Calculated properties

At the r2SCAN+rVV10 level, a C atom (in C2H5Zn; bonded to 2 H, C and Zn) of the adsorbed product of the step O-H* + ZnEt2 → O-ZnEt* + C2H6 on hydroxyl-covered monoclinic HfO₂(001) with a bridging OH density of 7.6 × 10¹⁴ cm⁻² (surface coverage 0.95 nm⁻²) (remark: the product may have lower forms) shows a shortest bond length C-H of 1.09 Å, a longest bond length C-H of 1.10 Å, a bond length C-C of 1.53 Å, a bond length C-Zn of 1.95 Å and a height above the adsorbate-free surface's top heavy atom of 2.5 Å.

According to r2SCAN+rVV10, a C atom (bonded to 3 H and C; C-C 1.53 Å) of intact adsorbed AlEt3 on hydroxyl-covered monoclinic ZrO₂(-111) with a bridging OH density of 4.5 × 10¹⁴ cm⁻² (surface coverage 0.75 nm⁻²) (remark: a bond of the surface opens) has a shortest bond length C-H of 1.09 Å, a longest bond length C-H of 1.10 Å and a height above the adsorbate-free surface's top heavy atom of 2.0 Å.